First-principles data

r2SCAN meta-GGA gives Ta₂RbO₅ [Cmmm] a theoretical density of 8.600 g cm⁻³, an avg. NN distance rNN of 2.109 Å, a lattice parameter along the a axis of 4.141 Å, a cell length b of 12.50 Å, a length of lattice vector c of 3.934 Å and a mean distance d_avg of the 5 nearest atoms from the Ta site of 2.016 Å. GGA-PBE gives CsCl-type AuCs (under uniaxial strain of -1% in the [110] direction) a theoretical density of 6.588 g cm⁻³, an avg. NN distance rNN of 3.764 Å, a minimum first-shell coordination distance d_min of Cs of 3.764 Å, a maximum first-shell Cs–neighbour separation r_max of 3.796 Å and a mean strain normal to the load axis of 0.260 %. As measured, unstrained AuCs (CsCl type, Pm-3m) has a density of 7.065 g/cm³. GGA-PBE gives LuAuSn [F-43m] (+1.6% uniaxial strain along [001]) a theoretical density of 11.04 g cm⁻³, an avg. NN distance rNN of 2.884 Å, a minimum first-shell coordination distance d_min of Sn of 2.884 Å, a maximum first-shell Sn–neighbour separation r_max of 2.884 Å and a mean strain normal to the load axis of -0.508 %. GGA-PBE predicts that Al₂Ni₂CoTi [Amm2] has a theoretical density of 6.084 g cm⁻³, an avg. NN distance rNN of 2.471 Å, a lattice parameter along the a axis of 3.843 Å, a cell length b of 3.792 Å, a length of lattice vector c of 10.42 Å and a mean distance d_avg of the 12 nearest atoms from the Ni site of 2.617 Å.